When a Si_O center in ceria (CeO2) (each chemical potential set to the energy per atom of the pure element) is calculated with r2SCAN with HSE06 band edges (remark: an unsure finite-size correction; not checked against measurements), the energy of defect formation with the Fermi level at the gap centre is -1.65 eV and the favored charge state for the Fermi level at the gap center is 6 e.